crystal & space group & system & theory & remark & result \\
\hline
amorphous ternary oxide containing gallium and zinc in a mole ratio of 1 to 1 & - & O atom (bonded to 1 Ga and 2 Zn; 3.73 Å from the defect) at interstitial H (charge -1; as a hydroxyl; nearest metals Zn at 2.4 Å, Ga at 2.5 Å, Ga at 2.6 Å, Zn at 2.6 Å and Ga at 2.9 Å) & DFT (r2SCAN) & such values missed their lab check; a learned potential made the glass; metals trap two of the electrons & quadrupole coupling C_Q of ¹⁷O 5.09 MHz; field-gradient asymmetry η 0.58 \\
bare, unpassivated ($\bar{1}$11) surface of the monoclinic polymorph of ZrO$_2$ & - & Si atom (in Cl3Si; bonded to 3 Cl, and to Zr of the surface) of the adsorbed product of the step SiCl3* → SiCl2* + Cl* (earlier: Si2Cl6 dissociates at its bond to SiCl3; SiCl3 = trichlorosilyl), adsorption density 0.75 nm⁻² & r²SCAN+rVV10 & the product may have lower forms & shortest bond length Si-Cl 2.06 Å; longest bond length Si-Cl 2.26 Å; bond length Si-Zr (to the surface) 2.88 Å; height above the adsorbate-free surface's top heavy atom 1.6 Å \\
AlMe2(OiPr) adsorbed on Si(100)-(2×1), with one NH2 and one H on each dimer, and every NH2 on the same side of the row & - & non-dissociative adsorption, θ = 0.85 nm⁻² & r²SCAN+rVV10 & not checked against measurements; counts from the monomer, though the vapour can be largely dimers & adsorption energy (negative if bound) -1.58 eV \\
clean Si(001)-2×1, with its top three layers of Ge & - & reaction SiH4(g) → SiH3* + H* (dissociative adsorption) at the two atoms of one dimer (bare Ge and bare Ge), 2.36 nm² cell & transition-state theory on r²SCAN+rVV10 & this method missed its lab check on barriers & log10 of the rate of crossing the barrier in s⁻¹ (from the gas at 1 Torr, per free site, 400 °C) 1.0; log10 of the rate of crossing the barrier in s⁻¹ (from the gas at 1 Torr, per free site, 600 °C) 1.7; log10 of the rate of crossing the barrier in s⁻¹ (from the gas at 1 Torr, per free site, 800 °C) 2.1; log10 of the rate of crossing the barrier in s⁻¹ (from the gas at 1 Torr, per free site, 1000 °C) 2.4; log10 of the rate constant of crossing the barrier in s⁻¹ (from the adsorbed state, 400 °C) 7.2; log10 of the rate constant of crossing the barrier in s⁻¹ (from the adsorbed state, 600 °C) 8.4 \\
baddeleyite-type hafnium oxide & - & pair made of O-site S and Hf-site Y (S$_{O}$–Y$_{Hf}$), charge 0, spin 1/2, on the O site with 3 Hf at a mean 2.08 Å, about C1 symmetry, nucleus: S with 2 O at 2.35 to 2.56 Å, 3 Hf at 2.44 to 2.76 Å and 1 Y at 2.90 Å, part of the defect and with the most spin & DD-PBE0 on HSE06 geometries & this charge is never the stable one; the isotropic part lacks core polarization & isotropic ³³S hyperfine coupling a 27.2 MHz; axial ³³S hyperfine coupling b (A∥ = a + 2b) 59.5 MHz \\
Al(C$_2$H$_5$)$_2$(acetylacetonate) adsorbed on Al/Ru-terminated RuAl(110) & - & acac: acetylacetonate & rev-vdW-DF2 & - & zero-point energy change on adsorption -0.05 eV; net Bader charge on the adsorbate -1.00 e; work function change on adsorption (one adsorbate per 1.77 nm²) -0.52 eV; highest harmonic wavenumber of the adsorbate 3033 cm-1 \\
aqueous-phase silicon–nitrogen bond hydrolysis assisted by H$_2$SO$_4$ in silicon nitride modeled as the SiF$_3$-NHSiH$_3$ cluster & - & microsolvated by 3 additional H2O, c(preassociated etchant) = 1 mol/L, associative path & PBE0-D3(BJ)/SMD//B3LYP-D4 & this method missed its lab check; no saddle was found, so a constrained structure stands in for it & Gibbs energy of the fifth transition state relative to the separated reactants (Si-N breaks, 25 °C) 16.2 kJ/mol \\
Ge(100)-(2×1) with coadsorbed OH and H (one pair per dimer, all OH along one edge of the dimer row) & - & band of the O-H stretch of OH bonded to Ge (one mode per cell) at the reacting site after the step O-H* + HfCl4 → O-HfCl3* + HCl, A$_{cell}$ = 1.3 nm² & rev-vdW-DF2 & the product may have lower forms & mean length of the stretching bonds 0.975 Å \\
unsupported 6-cation-layer (001) slab cleaved from ferroelectric o-Hf$_{0.5}$Zr$_{0.5}$O$_2$ (Pca21) & - & [001] polar axis, alternating Hf/Zr cation planes, OH⁻ adsorption on the positive face and H⁺ adsorption on the negative face, 3 of each per 53 Å² (1×2) cell & LDA on r²SCAN+rVV10 geometries & not checked against measurements; includes the effect of the field from its faces' net charge; rough, as the bare film leaves this phase & energy change from the bare film (per pair of charges put on the faces, taking up H2O, negative if favorable) -2.023 eV \\
low-cristobalite SiO$_2$(101) with 4.9 single silanol groups per square nanometre & - & reaction O-Mn(EtCp)* + NH3 → O-Mn(NH2)* + EtCpH (co-reactant's ligand exchange; following O-H* + Mn(EtCp)2 → O-Mn(EtCp)* + EtCpH; the grafted Mn is bonded to one O and one OH of the surface), lateral cell area of 1.63 nm² & transition-state theory on ωB97M-V//r²SCAN+rVV10 & r2SCAN+rVV10 missed its lab check on barriers; a lower path may exist & log10 of the rate of crossing the barrier in s⁻¹ (from the gas at 1 Torr, per free site, 200 °C) -4.6; log10 of the rate of crossing the barrier in s⁻¹ (from the gas at 1 Torr, per free site, 300 °C) -3.4; log10 of the rate of crossing the barrier in s⁻¹ (from the gas at 1 Torr, per free site, 400 °C) -2.6; log10 of the rate constant of crossing the barrier in s⁻¹ (from the adsorbed state, 100 °C) -8.2; log10 of the rate constant of crossing the barrier in s⁻¹ (from the adsorbed state, 200 °C) -3.9; log10 of the rate constant of crossing the barrier in s⁻¹ (from the adsorbed state, 300 °C) -1.1 \\
silicon carbide & F$\bar{4}$3m, cubic & He interstitial at the C-core Lomer dislocation, Burgers vector 1/2⟨110⟩, line along ⟨110⟩, glide plane (001), core structure: 5/7 ring, one defect per 12.3 Å of line & DFT (r2SCAN) & this method missed its lab check in Si; the crystal between the cell's cores is strongly sheared & binding energy to the dislocation (positive if they attract, charge 0) 1.50 eV \\
gas-phase ZrHCl$_3$···BH$_3$ adduct formed prior to ligand exchange to ZrH$_2$Cl$_2$ and BH$_2$Cl & - & multiplicity: singlet & ωB97X-D3(BJ) & - & H-B Mayer bond order (additional bond between the two reactants) 0.70; total Hirshfeld charge on the first reactant's atoms 0.13 e \\